Simulation summary

When the Cu1 Hf1(110) surface in Pm-3m (11.3 Å film) is calculated with DFT-PBEsol, the work function is 4.05 eV.